AgPdCrO4 (Imma) by r2SCAN+U => pressure coefficient of the band gap dE_g/dP -1.7 meV/GPa, calculated band gap volume deformation potential 0.28 eV, calculated aV (lowest direct gap) 0.40 eV, d ln M/d ln V 0.31, hydrostatic bulk modulus 162 GPa
BaYCuTe2Se (Cmcm) by r2SCAN+rVV10 => pressure coefficient of the band gap dE_g/dP -53.4 meV/GPa, calculated band gap volume deformation potential 2.56 eV, calculated aV (lowest direct gap) 0.72 eV, hydrostatic bulk modulus 47.9 GPa
NaGdTiO4 (P4/nmm) by r2SCAN => pressure coefficient of the band gap dE_g/dP 13.0 meV/GPa, calculated band gap volume deformation potential -1.63 eV, calculated aV (lowest direct gap) -3.27 eV, d ln M/d ln V 0.01, hydrostatic bulk modulus 126 GPa
Sr11Ru10O33 (P-1) by r2SCAN => pressure coefficient of the band gap dE_g/dP -2.2 meV/GPa, calculated band gap volume deformation potential 0.35 eV, d ln M/d ln V 0.34, hydrostatic bulk modulus 161 GPa
trigonal hafnium molybdate (P-31c) by r2SCAN+rVV10 => pressure coefficient of the band gap dE_g/dP -12.6 meV/GPa, calculated band gap volume deformation potential 0.35 eV, calculated aV (lowest direct gap) -0.09 eV, hydrostatic bulk modulus 27.9 GPa
Sr3Cr2ZrO9 (C2) by r2SCAN+U => pressure coefficient of the band gap dE_g/dP -0.6 meV/GPa, calculated band gap volume deformation potential 0.11 eV, calculated aV (lowest direct gap) 0.06 eV, d ln M/d ln V 0.49, hydrostatic bulk modulus 175 GPa
C4H14Cl2N2S2Te (P-1) by r2SCAN+rVV10 => pressure coefficient of the band gap dE_g/dP -56.0 meV/GPa, calculated band gap volume deformation potential 0.64 eV, calculated aV (lowest direct gap) 0.86 eV, hydrostatic bulk modulus 11.4 GPa
Y-114 (Cmc21) by r2SCAN+U => pressure coefficient of the band gap dE_g/dP -13.7 meV/GPa, calculated band gap volume deformation potential 1.70 eV, calculated aV (lowest direct gap) 1.74 eV, d ln M/d ln V 0.20, hydrostatic bulk modulus 125 GPa
MnP2S6 (C2) by r2SCAN+rVV10 => pressure coefficient of the band gap dE_g/dP 46.2 meV/GPa, calculated band gap volume deformation potential -1.07 eV, calculated aV (lowest direct gap) -0.86 eV, d ln M/d ln V 0.40, hydrostatic bulk modulus 23.1 GPa
Ba4MnSn3O12 (Im-3m) by r2SCAN+U => pressure coefficient of the band gap dE_g/dP 51.6 meV/GPa, calculated band gap volume deformation potential -8.25 eV, d ln M/d ln V 0.89, hydrostatic bulk modulus 160 GPa
C12H23N2P (Cmc21) by r2SCAN+rVV10 => pressure coefficient of the band gap dE_g/dP -32.8 meV/GPa, calculated band gap volume deformation potential 0.34 eV, calculated aV (lowest direct gap) 0.34 eV, hydrostatic bulk modulus 10.4 GPa
Fe2O(CO3)2 (P321) by r2SCAN+U => pressure coefficient of the band gap dE_g/dP 8.4 meV/GPa, calculated band gap volume deformation potential -0.06 eV, calculated aV (lowest direct gap) 0.00 eV, d ln M/d ln V 0.02, hydrostatic bulk modulus 7.3 GPa
KSbSeS (P-1) by r2SCAN+rVV10 => pressure coefficient of the band gap dE_g/dP -95.4 meV/GPa, calculated band gap volume deformation potential 1.74 eV, calculated aV (lowest direct gap) 1.89 eV, hydrostatic bulk modulus 18.3 GPa
CuScSn2S5 (Cmc21) by r2SCAN => pressure coefficient of the band gap dE_g/dP -15.6 meV/GPa, calculated band gap volume deformation potential 0.79 eV, calculated aV (lowest direct gap) -1.11 eV, hydrostatic bulk modulus 50.6 GPa
Ba3MoO6 (R-3) by r2SCAN => pressure coefficient of the band gap dE_g/dP 15.6 meV/GPa, calculated band gap volume deformation potential -1.35 eV, calculated aV (lowest direct gap) -1.53 eV, hydrostatic bulk modulus 86.7 GPa
C18H22Br4Hg2S2 (P-1) by r2SCAN+rVV10 => pressure coefficient of the band gap dE_g/dP -43.6 meV/GPa, calculated band gap volume deformation potential 0.56 eV, calculated aV (lowest direct gap) 0.47 eV, hydrostatic bulk modulus 12.8 GPa
Mg2AuGaSe4 (I-42m) by r2SCAN+rVV10 => pressure coefficient of the band gap dE_g/dP 67.3 meV/GPa, calculated band gap volume deformation potential -3.95 eV, calculated aV (lowest direct gap) -3.95 eV, hydrostatic bulk modulus 58.7 GPa
LaSbS3 (P21/c) by r2SCAN+rVV10 => pressure coefficient of the band gap dE_g/dP -62.4 meV/GPa, calculated band gap volume deformation potential 1.69 eV, calculated aV (lowest direct gap) 1.74 eV, hydrostatic bulk modulus 27.2 GPa
Sr6SnO8 (Fm-3m) by r2SCAN => pressure coefficient of the band gap dE_g/dP 39.8 meV/GPa, calculated band gap volume deformation potential -3.68 eV, calculated aV (lowest direct gap) -3.41 eV, hydrostatic bulk modulus 92.4 GPa
K2BaPbBi2 (Pmc21) by r2SCAN+rVV10 => pressure coefficient of the band gap dE_g/dP -6.8 meV/GPa, calculated band gap volume deformation potential 0.15 eV, calculated aV (lowest direct gap) -0.55 eV, hydrostatic bulk modulus 21.6 GPa
NiIrO4 (P2/c) by r2SCAN+U => pressure coefficient of the band gap dE_g/dP -8.4 meV/GPa, calculated band gap volume deformation potential 1.40 eV, calculated aV (lowest direct gap) 0.96 eV, d ln M/d ln V 0.79, hydrostatic bulk modulus 167 GPa
LiSbS2 (R-3) by r2SCAN => pressure coefficient of the band gap dE_g/dP -126 meV/GPa, calculated band gap volume deformation potential 2.80 eV, calculated aV (lowest direct gap) 1.89 eV, hydrostatic bulk modulus 22.2 GPa
Ag2HgGeS4 (Pc) by r2SCAN => pressure coefficient of the band gap dE_g/dP 29.4 meV/GPa, calculated band gap volume deformation potential -1.67 eV, calculated aV (lowest direct gap) -1.67 eV, hydrostatic bulk modulus 56.5 GPa
C2H5IN6PbS (P21/c) by r2SCAN+rVV10 => pressure coefficient of the band gap dE_g/dP -37.0 meV/GPa, calculated band gap volume deformation potential 0.80 eV, calculated aV (lowest direct gap) 0.73 eV, hydrostatic bulk modulus 21.6 GPa